First-principles data

1. trigonal Zr3STe5 (P3m1): rVV10 (remark: without LO-TO splitting) highest Γ-point phonon frequency 261 1/cm
2. tetragonal ZrCuGa2 (P4/mmm), under 1.5 GPa pressure: HSE06 (remark: without LO-TO splitting) highest Γ-point phonon frequency 255 1/cm
3. KGaSnS4 (I-4), -1.5% biaxial strain in the (001) plane: PBEsol (remark: without LO-TO splitting) highest Γ-point phonon frequency 363 1/cm
4. rhombohedral In3Al4P4As3 (R3m), under 2 GPa pressure: HSE06 (remark: without LO-TO splitting) highest Γ-point phonon frequency 470 1/cm